Computed values

formula & symmetry & theory & result \\
\hline
SrPt$_2$Ga$_2$ & P4/nmm, no. 129 & DFT-r2SCAN & interband ε2 (3 eV) 6.6; interband ε2 (5 eV) 4.8 \\
AgHf4S8 & R-3m & DFT-r2SCAN & width of hyperbolic range 0.53 eV; mean interband ε2 from 800 to 2500 nm 0.17 \\
NaCu3Ru4O12 & Im-3 & DFT-r2SCAN & magnetisation 0.35 T; spin polarisation at Fermi level -100 % \\
ScTiRh$_6$ & P4/mmm, no. 123 & DFT-r2SCAN & plasma frequency 5.60 eV; rms Fermi velocity 4.40 ×10⁵ m/s; resistivity times mean free path 7.70 ×10⁻¹⁶ Ω m²; lowest plasma frequency 5.22 eV; highest plasma frequency 5.77 eV; resistivity times mean free path along best axis 7.34 ×10⁻¹⁶ Ω m² \\